Computed values

hexagonal Cs$_{3}$CuS (No. 194) / r2SCAN / electron band mass 0.60 m_e
rhombohedral ordered Sc$_{0.4}$Ga$_{0.2}$Al$_{0.4}$N (No. 160) / LDA / E$_{f}$ -1.58 eV/atom
rhombohedral ordered AlP$_{0.5}$As$_{0.5}$ (No. 160), at a pressure of 1.5 GPa / PBEsol / softest optical mode frequency at q = 0 (negative if unstable) 82.68 cm⁻¹
monoclinic TiHfCN (No. 8) / PBEsol / D(E) averaged from about 0.2 eV below to about 0.2 eV above E$_{F}$ 0.315 states/eV per atom
cubic BN (No. 225) / rVV10 / E$_{f}$ 0.62 eV/atom; vs experiment: BN (hexagonal, P63/mmc): formation enthalpy = -254.4 kJ/mol (298 K)
2H-WS$_{2}$ (No. 194) / LDA / E$_{f}$ -1.11 eV/atom; vs experiment: formation enthalpy = -259.4 kJ/mol (C7, 298.15 K)
rock-salt PbSe (No. 225) / PW91 / bulk modulus K 47 GPa; vs experiment: bulk modulus = 54 GPa (clausthalite)
orthorhombic BAl$_{3}$As$_{4}$ (No. 38), -1.5% equibiaxial strain in (100) / PET-OMat-S+D3(BJ) (machine-learned potential) / E(ε) − E(0) 5.157 meV/atom / mean in-plane stress (negative in compression) -2.728 GPa
tetragonal RuMg (No. 123) / WC / mean atomic volume 15.3 Å³ per atom
AlGa3N2Sb2 (Cm), at 4.5 GPa / PBEsol / mean atomic volume 16.5 Å³ per atom
rhombohedral ScInBi$_{2}$O$_{6}$ (No. 146), sheared by +6.75% between the [0001] and [11-20] axes / r2SCAN / mean NN distance 2.114 Å / minimum first-shell distance around O 2.051 Å / maximum distance from O to its first-shell neighbors 2.668 Å
bcc Ta / PBE+SOC / D(E) averaged from about 0.2 eV below to about 0.2 eV above E$_{F}$ 1.354 states/eV per atom / average electron speed at the Fermi level 5.979 10⁵ m/s
Nb3MoCrN5 (P3m1), at 6 GPa / PBEsol / volumetric change -1.670 %
monoclinic ordered GaP$_{0.375}$As$_{0.625}$ (No. 3), -0.75% [100] uniaxial strain / CHGNet 0.3.0 (machine-learned potential) / E(ε) − E(0) 0.146 meV/atom / uniaxial stress (tension positive) -0.245 GPa
trigonal SnReSe$_{4}$ (No. 156), at a pressure of 4 GPa / rev-vdW-DF2 / D(E) averaged from about 0.2 eV below to about 0.2 eV above E$_{F}$ 0.504 states/eV per atom / spin polarisation in the vicinity of the Fermi level 57.38 % / maximum spin magnetic moment on a single atom 0.840 μB
monoclinic ordered Cd$_{0.75}$Zn$_{0.25}$S$_{0.5}$Se$_{0.5}$ (No. 6), -2.4% equibiaxial strain in (001) / Stillinger-Weber (force field) / E(ε) − E(0) 12.57 meV/atom / mean in-plane stress (negative in compression) -3.428 GPa